{"formula": "LaScAg2F8", "sg": "I4/mmm", "xc": "hybrid DFT (HSE06)", "remark": "doubtful: it includes the strain energy of another functional's geometry", "alloy formation enthalpy from the P4/mmm parent compounds LaAgF4 and ScAgF4 [meV/atom]": 14.01}